{"formula": "cubic CsLiS", "sg": "P213", "xc": "r2SCANh", "theoretical band gap E_g [eV]": 4.21}
{"formula": "orthorhombic PdSeS", "sg": "Pca21", "xc": "r2SCAN+rVV10", "theoretical band gap E_g [eV]": 0.12, "experiment": "PdSeS (PdS2 type): band gap 0.65 eV"}